We ran r2SCAN on HSE06 geometries on W on Hf's site next to interstitial O in monoclinic HfO2 [P21/c] (charge -1, spin 1/2, about C1 symmetry, nucleus: O with 1 W at 1.99 Å and 2 Hf at 2.07 to 2.14 Å, 1.99 Å from the atom with the most spin) (remark: in a test radical the isotropic part was over 25% off the all-electron value) and found that its isotropic ¹⁷O hyperfine coupling a is -3.65 MHz and its axial ¹⁷O hyperfine coupling b (A∥ = a + 2b) is -6.84 MHz.